{"compound": "Re2CaN4", "space_group": "Pnnm", "system": "temperature: 300", "method": "Boltzmann equation in r2SCAN", "κl,avg (300 K, phonon BTE, r2SCAN) [W m⁻¹ K⁻¹]": 24.62, "minimum principal component of κph(300 K) from the BTE at the r²SCAN level [W m⁻¹ K⁻¹]": 5.31, "max/min LTC anisotropy at 300 K (DFT-r2SCAN + BTE)": 6.50, "mean fractional phonon linewidth at T = 300 K from r²SCAN Boltzmann transport calculations [%]": 0.82, "relative coherence contribution to the lattice thermal conductivity at 300 K (BTE, r2SCAN) [%]": 0.58}
{"compound": "CsLu4Ga3Sn2O15", "space_group": "P3", "method": "r2SCANh", "calculated Eg [eV]": 4.16}